Within TASK on r2SCAN+rVV10 geometries, a zero-bias MIM junction of FE ZrO₂(001) (Pca2_1) with Mo(110) on both sides (8 cation planes thick, bcc Mo strained to fit the film, abrupt single-domain model, polarization counted from cubic fluorite, with 1/2 O added for each outermost cation at its top interface, polarized toward the top interface) (remark: not checked against measurements) is found to have a Δ(E_CBM − E_F) at the top interface relative to the stoichiometric termination of -0.01 eV.
a zero-bias MIM junction of FE ZrO₂(111) (Pca2_1) with Ru(0001) on both sides (6 cation planes thick, hcp Ru strained to fit the film, abrupt single-domain model, polarization counted from cubic fluorite, with 1/2 H added for each outermost cation at its top interface, polarized toward the top interface) was studied in r2SCAN+rVV10 (remark: not checked against measurements), where its Δ(E_CBM − E_F) at the top interface relative to the stoichiometric termination equals -0.13 eV.
a zero-bias junction of FE Hf₀.₅Zr₀.₅O₂(001) (Pca2_1) with Ti-terminated TiN(111) on both sides (8 cation planes thick, ordered alloy, rock-salt TiN strained to fit the film, single domain, polarization counted from cubic fluorite, with Al in place of all the outermost cations and 1/2 O removed for each outermost cation at its top interface, polarized away from the top interface) was studied in r2SCAN+rVV10 (remark: not checked against measurements; the film became distorted at an interface; the reference film became distorted at an interface), where its Δ(E_CBM − E_F) at the top interface relative to the stoichiometric termination equals 0.59 eV.
a shorted Hf₀.₅Zr₀.₅O₂-based FeCAP (Pca21 phase, (111) orientation) with Pt(111) electrodes (6 cation planes thick, ordered alloy, fcc Pt strained to fit the film, abrupt single-domain model, polarization counted from cubic fluorite, with 1/2 O removed for each outermost cation at its top interface, polarized away from the top interface) was studied in RPBE on r2SCAN+rVV10 geometries (remark: not checked against measurements; an electrode reconstructed in the reference capacitor), where its Δ(E_CBM − E_F) at the top interface relative to the stoichiometric termination equals -0.26 eV.
Within PBEsol on r2SCAN+rVV10 geometries, a shorted capacitor of polar (Pca21) ZrO2 (001) between Ti-ended TiN(111) electrodes (8 cation planes thick, rock-salt TiN strained to fit the film, abrupt single-domain model, polarization counted from cubic fluorite, with 1/2 O added for each outermost cation at its top interface, polarized toward the top interface) (remark: not checked against measurements; a band edge is near the Fermi level in r2SCAN+rVV10, so carriers may spill into the film in the reference capacitor; electrons in the film probably pin an interface's barrier in the reference capacitor) is found to have a Δ(E_CBM − E_F) at the top interface relative to the stoichiometric termination of 0.05 eV.
a shorted capacitor of polar (Pca21) Hf0.5Zr0.5O2 (001) between Mo(110) electrodes (8 cation planes thick, ordered alloy, bcc Mo strained to fit the film, abrupt single-domain model, polarization counted from cubic fluorite, with V in place of all the outermost cations and 1/2 O added for each outermost cation at its top interface, polarized toward the top interface) was studied in RPBE on r2SCAN+rVV10 geometries (remark: not checked against measurements; sensitive to spin), where its Δ(E_CBM − E_F) at the top interface relative to the stoichiometric termination equals 0.76 eV.
a shorted Hf₀.₅Zr₀.₅O₂-based FeCAP (Pca21 phase, (111) orientation) with Rh(111) electrodes (6 cation planes thick, ordered alloy, fcc Rh strained to fit the film, abrupt single-domain model, polarization counted from cubic fluorite, with 1/2 F added for each outermost cation at its top interface, polarized away from the top interface) was studied in r2SCAN+rVV10 (remark: not checked against measurements), where its Δ(E_CBM − E_F) at the top interface relative to the stoichiometric termination equals 0.05 eV.
Within TASK on r2SCAN+rVV10 geometries, a shorted Hf₀.₅Zr₀.₅O₂-based FeCAP (Pca21 phase, (111) orientation) with Ir(111) electrodes (6 cation planes thick, ordered alloy, fcc Ir strained to fit the film, abrupt single-domain model, polarization counted from cubic fluorite, with 1 O added for each outermost cation at its top interface, polarized toward the top interface) (remark: not checked against measurements) is found to have a Δ(E_CBM − E_F) at the top interface relative to the stoichiometric termination of 1.02 eV.
a zero-bias MIM junction of FE ZrO₂(001) (Pca2_1) with W(110) on both sides (8 cation planes thick, bcc W strained to fit the film, abrupt single-domain model, polarization counted from cubic fluorite, with 1/2 O removed for each outermost cation at its top interface, polarized away from the top interface) was studied in RPBE on r2SCAN+rVV10 geometries (remark: not checked against measurements), where its Δ(E_CBM − E_F) at the top interface relative to the stoichiometric termination equals -0.17 eV.
a zero-bias MIM junction of FE HfO₂(001) (Pca2_1) with W(110) on both sides (8 cation planes thick, bcc W strained to fit the film, abrupt single-domain model, polarization counted from cubic fluorite, with 1 O removed for each outermost cation at its top interface, polarized toward the top interface) was studied in RPBE on r2SCAN+rVV10 geometries (remark: not checked against measurements), where its Δ(E_CBM − E_F) at the top interface relative to the stoichiometric termination equals -1.53 eV.